Within DFT (r2SCAN), cubic Laves phase YbPt2 is found to have an average Bader volume of Yb of 15.1 Å³ and an average Bader volume of Pt of 20.1 Å³.